DFT results

| formula | symmetry | case | method | remark | result | measured |
|---|---|---|---|---|---|---|
| CsBi$_2$F$_7$ | - | (100)-oriented film, thickness t ≈ 7 Å (ordered-cell indices) | DFT (r2SCAN) | - | E$_{vac}$ − E$_{CBM}$ 2.46 eV | - |
| stibnite diantimony trisulfide | - | As$_{\mathrm{S}}$ center (2-fold site), sublattice concentration 1/24 | HSE06+D3 | - | calculated largest E$_g$ near the Fermi energy 0.887 eV; calculated gap between the highest occupied and lowest unoccupied levels 0.887 eV; total magnetic moment per cell 1 μ_B; largest atomic spin magnetic moment 0.353 μ_B | undoped Sb2S3 (orthorhombic, Pnma): band gap = 1.7 eV (300 K) |
| BaNi$_2$Si | P6$_3$/mmc | - | LAK | - | mean density of states in a window of roughly ±0.4 eV centred on E$_F$ 0.643 states/eV per atom | - |
| barium tungsten oxide (BaWO$_4$) | C2/c | Ca$_{\mathrm{W}}$ center, sublattice concentration 1/4 | hybrid DFT (HSE06) | - | calculated largest E$_g$ near the Fermi energy 3.068 eV; calculated gap between the highest occupied and lowest unoccupied levels 3.068 eV; total magnetic moment per cell 4 μ_B; largest atomic spin magnetic moment 0.897 μ_B | - |
| Cr$_3$GeC | Cmcm | Ga$_{\mathrm{Ge}}$ center, sublattice concentration 1/6 | MACE-MPA-0 (machine-learned potential) | - | ΔE$_{sub}$ 0.04 eV | - |
| Cs$_2$Te$_3$ | Cmc2$_1$ | Ba$_{\mathrm{Cs}}$ center (8-fold site), with 12.5% barium | DFT-PBEsol | - | calculated largest E$_g$ near the Fermi energy 0.463 eV; calculated gap between the highest occupied and lowest unoccupied levels 0.000 eV | - |
| Y$_3$AsP$_2$O$_{12}$ | C222 | - | hybrid DFT (HSE06) | - | mass density 2.605 g cm⁻³; ⟨d$_{NN}$⟩ 1.667 Å; a 5.740 Å; lattice parameter b 10.13 Å; unit cell dimension c 13.06 Å; average distance between P and its 4 nearest neighbours 1.530 Å | - |
| YCuS2 | Pnma | - | DFT (r2SCAN) | - | enthalpy of formation -1.63 eV atom⁻¹ | - |
| Ni$_7$Al | Fm$\bar{3}$m | B$_{\mathrm{i}}^{0}$ center, Al-rich limit, 32-atom supercell | r2SCAN+rVV10 | doubtful: it includes the strain energy of another functional's geometry | defect formation energy 0.55 eV | - |
| Sc$_5$Sb$_4$Bi | Immm | - | r2SCAN+SOC | - | mean density of states in a window of roughly ±0.4 eV centred on E$_F$ 0.182 states/eV per atom | - |
| ScRuPtSn | I$\bar{4}$m2 | - | DFT (r2SCAN) | - | mean density of states in a window of roughly ±0.4 eV centred on E$_F$ 0.267 states/eV per atom | - |
| VPd3Cu2 | - | (101) film, about 13 Å thick ({301} on the underlying tetragonal axes), with Zn for the outermost Cu | hybrid DFT (HSE06) | - | mean density of states in a window of roughly ±0.2 eV centred on E$_F$ 0.433 states/eV per atom | - |
| MnPtNi$_2$N | P4/mmm | Fe$_{\mathrm{Mn}}$ center, sublattice concentration 1/8 | hybrid DFT (HSE06) | - | total magnetic moment per cell 13.26 μ_B; largest atomic spin magnetic moment 3.567 μ_B | - |
| TiMo$_3$N$_4$ | P3m1 | - | MS-B86bl | doubtful: it includes the strain energy of another functional's geometry | enthalpy of formation -0.55 eV atom⁻¹ | - |
| InAl$_4$P$_3$Sb$_2$ | Cm | - | DFT-PBEsol | - | calculated largest E$_g$ near the Fermi energy 0.881 eV; calculated gap between the highest occupied and lowest unoccupied levels 0.881 eV | - |
| Ti2TaAlIr4Co8 | Fmm2 | - | DFT (r2SCAN) | doubtful: it includes the strain energy of another functional's geometry | ΔH$_{mix}$ relative to TiTaIr$_2$Co$_4$ (Pmm2) and TiAlIr$_2$Co$_4$ (Pmm2) 8.394 meV per atom | - |
| Mg$_2$Pd$_3$Sn$_3$ | P6$_3$/mcm | Cd$_{\mathrm{Mg}}$ center, sublattice concentration 1/8 | HSEsol | - | mean density of states in a window of roughly ±0.4 eV centred on E$_F$ 0.268 states/eV per atom | - |
| Ag2PbGeS4 | Ama2 | neutral Ag-on-Ge antisite, 32-atom cell, from the pure elements | TM | doubtful: it includes the strain energy of another functional's geometry | defect formation energy 3.33 eV | - |
| LiNbIrAl | F$\bar{4}$3m | - | hybrid DFT (HSE06) | - | calculated largest E$_g$ near the Fermi energy 0.642 eV; calculated gap between the highest occupied and lowest unoccupied levels 0.642 eV | - |
| CoNi$_2$Al$_4$(100) surface | C2/m | 4.4 Å thick film | WC | doubtful: the k-mesh, or the interpolation on it, may be too coarse | work function φ 4.06 eV | - |
| Zr$_3$RuFe$_2$ | P4/mmm | V$_{\mathrm{Ru}}^{0}$ center, 24-site supercell | BEEF-vdW | - | mean density of states in a window of roughly ±0.4 eV centred on E$_F$ 0.641 states/eV per atom; spin polarization near the Fermi level 16.72 %; total magnetic moment per cell 2.031 μ_B; largest atomic spin magnetic moment 0.598 μ_B | - |
| Hf$_4$Cu$_4$Ge$_2$Si$_2$Bi$_3$Sb | Fmm2 | - | DFT (r2SCAN) | - | enthalpy of formation -0.16 eV atom⁻¹ | - |
| C40 chromium disilicide | P6$_2$22 | S$_{\mathrm{Cr}}$ center, sublattice concentration 1/9 | SevenNet-0 (machine-learned potential) | - | ΔE$_{sub}$ 2.90 eV | - |
| In$_6$P$_2$AsSb$_3$ | Pm | Te$_{\mathrm{Sb}}$ center (site 3 of 3), sublattice concentration 1/6 | DFT-PBEsol | doubtful | ΔE$_{sub}$ -0.14 eV | - |